DFT results

At the r2SCAN level, orthorhombic intermetallic La$_{3}$CuZn (Cmcm) shows a 5d-projected electron count per La site in the occupied bands of 2.4, a centre of gravity of the occupied La 5d states with respect to the Fermi energy of -1.42 eV, a 4f-projected electron count per La site in the occupied bands of 0.1, a centre of gravity of the occupied La 4f states with respect to the Fermi energy of -1.02 eV, a 3d-projected electron count per Cu site in the occupied bands of 9.7 and a centre of gravity of the occupied Cu 3d states with respect to the Fermi energy of -2.88 eV. At the r2SCAN+rVV10 level, orthorhombic Cs$_{2}$RbAgBr$_{5}$ (cesium rubidium silver bromide) (Cmc2$_{1}$) shows a 4p-projected electron count per Br site in the occupied bands of 5.6 and a centre of gravity of the occupied Br 4p states with respect to the Fermi energy of -1.42 eV. At the r2SCAN level, BaNiIrP2 (I-4m2) shows a 3p-projected electron count per P site in the occupied bands of 3.9 and a centre of gravity of the occupied P 3p states with respect to the Fermi energy of -4.59 eV. According to r2SCAN, tetragonal V$_{2}$NiSi (vanadium nickel silicide) (P4/mmm) has a 3d-projected electron count per V site in the occupied bands of 4.0, a centre of gravity of the occupied V 3d states with respect to the Fermi energy of -1.90 eV, a 3d-projected electron count per Ni site in the occupied bands of 8.8, a centre of gravity of the occupied Ni 3d states with respect to the Fermi energy of -2.28 eV, a 3p-projected electron count per Si site in the occupied bands of 3.2 and a centre of gravity of the occupied Si 3p states with respect to the Fermi energy of -4.08 eV. At the r2SCAN+rVV10 level, orthorhombic Br$_{2}$Ce$_{2}$NS (Pmc2$_{1}$) shows a 5d-projected electron count per Ce site in the occupied bands of 1.5, a cerium 5d band centre (filled states only, valence band top at zero) of -3.50 eV, a 4f-projected electron count per Ce site in the occupied bands of 1.1, a cerium 4f band centre (filled states only, valence band top at zero) of -1.08 eV, a 2p-projected electron count per N site in the occupied bands of 3.8 and a nitrogen 2p band centre (filled states only, valence band top at zero) of -2.35 eV. According to r2SCAN, tetragonal CsH$_{4}$N$_{2}$O$_{2}$P (P4$_{3}$2$_{1}$2) has a 2p-projected electron count per N site in the occupied bands of 4.4, a nitrogen 2p band centre (filled states only, valence band top at zero) of -4.24 eV, a 1s-projected electron count per H site in the occupied bands of 0.5 and a hydrogen 1s band centre (filled states only, valence band top at zero) of -6.67 eV. According to r2SCAN, monoclinic AgS$_{2}$SeY$_{4}$ (P2/m) has a 4d-projected electron count per Ag site in the occupied bands of 9.7, a centre of gravity of the occupied Ag 4d states with respect to the Fermi energy of -5.61 eV, a 4d-projected electron count per Y site in the occupied bands of 2.2, a centre of gravity of the occupied Y 4d states with respect to the Fermi energy of -3.06 eV, a 4p-projected electron count per Se site in the occupied bands of 4.6 and a centre of gravity of the occupied Se 4p states with respect to the Fermi energy of -4.74 eV. At the r2SCAN level, trigonal CGaNSc$_{3}$ (P-3m1) shows a 2p-projected electron count per C site in the occupied bands of 3.4, a centre of gravity of the occupied C 2p states with respect to the Fermi energy of -1.36 eV, a 2p-projected electron count per N site in the occupied bands of 4.2 and a centre of gravity of the occupied N 2p states with respect to the Fermi energy of -3.82 eV.